| Crystal | Space group | System | Functional | Remark | Result |
|---|---|---|---|---|---|
| Al3Lu | Pm-3m | interstitial C next to a vacancy of Al | r2SCAN + defect scattering theory | not checked against measurements | residual resistivity increase per at.% of defects, dilute limit 18.6 μΩ cm per at.% |
| Ni₂Al₃ | P3̄m1 | C at a vacancy of Ni near Ni on Al's site, substituting one 2d Al atom | LAK + defect scattering theory | not checked against measurements; another form has nearly the same energy | orientationally averaged specific residual resistivity (dilute limit) 30.9 μΩ cm per at.% |